Calculated properties

CO adsorbed on C-precovered Rh(211) with 5.6 C atoms per nm² (1.07 nm² surface supercell) was studied in optB88-vdW//rev-vdW-DF2 (remark: the same calculation in rev-vdW-DF2 missed its lab check on clean surfaces; the surface itself rearranges; the layer has a lower arrangement that the search missed), where its E_ad (negative = bound) equals -2.10 eV and its adsorption energy difference from the bare surface (positive if weaker) equals 0.01 eV.
Within RPBE-D3//r²SCAN+rVV10, InMe3 adsorbed on hydroxylated α-Al2O3(0001), with 5.1 terminal OH and 5.1 bridging OH per nm² (coverage 0.73 × 10¹⁴ cm⁻², molecular state) (remark: not checked against measurements; partly dissociated, with a bond stretched by over 18%; a bond of the surface opens) is found to have an energy of adsorption, negative when adsorption is favorable of -0.81 eV.
Within RPBE//rev-vdW-DF2, Sc(acac)3 adsorbed on Al/Sc-terminated Al3Sc(111) precovered with 2.5 CH3CH(CH2)CH3 per nm² (2.03 nm² cell, acac: acetylacetonate) (remark: the same calculation in rev-vdW-DF2 missed its lab check on clean surfaces) is found to have an E_ad (negative = bound) of 2.77 eV and an adsorption energy difference from the bare surface (positive if weaker) of 2.06 eV.
Within optB88-vdW//rev-vdW-DF2, MoO2(acac)2 adsorbed on Mo(321) precovered with 5.4 CO per nm² (1.67 nm² cell, acac: acetylacetonate) (remark: the same calculation in rev-vdW-DF2 missed its lab check on clean surfaces) is found to have an E_ad (negative = bound) of -5.04 eV.
Within r²SCAN+rVV10, XeF2 adsorbed on hydroxylated monoclinic HfO2(001) with 7.6 × 10¹⁴ bridging OH per cm² (coverage 0.95 × 10¹⁴ cm⁻², molecular state) (remark: not checked against measurements; at best metastable, as a reacted form is lower in r2SCAN+rVV10) is found to have an energy of adsorption, negative when adsorption is favorable of -0.81 eV.
N2H4 adsorbed on the Ru(10-15) surface with 1.8 preadsorbed Cp ligands per nm² (1.69 nm² surface supercell) was studied in r²SCAN+rVV10//rev-vdW-DF2 (remark: the same calculation in rev-vdW-DF2 missed its lab check on clean surfaces), where its E_ad (negative = bound) equals -1.92 eV.
CH4 adsorbed on InP(100)-(2×2), ending in P dimers with one H each (coverage 0.72 × 10¹⁴ cm⁻², molecular state) was studied in r²SCAN+rVV10 (remark: not checked against measurements), where its energy of adsorption, negative when adsorption is favorable equals -0.21 eV.
WF6 on the α-quartz SiO2(10-10) surface with a vicinal silanol density of 7.6 per nm² (coverage 0.76 × 10¹⁴ cm⁻², molecular state) was studied in RPBE-D3//r²SCAN+rVV10 (remark: the same calculation in r2SCAN+rVV10 missed its lab check), where its energy of adsorption, negative when adsorption is favorable equals -0.29 eV.
Within rev-vdW-DF2, Hacac adsorbed on Al/Cu-terminated θ-CuAl2(101) (Hacac: acetylacetone (enol)) (remark: this method missed its lab check) is found to have an E_ad (negative = bound) of -1.22 eV and an E_f [CH4(g)/H2O(g)/H2(g) reference] of 4.08 eV.
WF6 adsorbed on zinc-blende ZnS(110), with one H2S for each top Zn, a third of them split into SH and H (coverage 0.82 per nm², intact) was studied in HSE06-D3//r²SCAN+rVV10 (remark: not checked against measurements), where its energy of adsorption, negative when adsorption is favorable equals -0.41 eV.
Within RPBE//rev-vdW-DF2, SiH4 adsorbed on Si-terminated NbSi2(10-12) precovered with 16.3 F per nm² (1.53 nm² cell) (remark: the same calculation in rev-vdW-DF2 missed its lab check on clean surfaces; the surface itself rearranges; it may split as it lands; the layer has a lower arrangement that the search missed; may include a further rebuilding of the surface) is found to have an E_ad (negative = bound) of 0.13 eV.
Within r²SCAN+rVV10//rev-vdW-DF2, Al(CH2CHCH2)Cl2 adsorbed on Al-terminated Ni2Al3(10-11) (remark: the same calculation in rev-vdW-DF2 missed its lab check) is found to have an E_ad (negative = bound) of -2.90 eV and a ΔE_form (ref. Al(s), CH4(g), HCl(g), H2(g)) of -1.35 eV.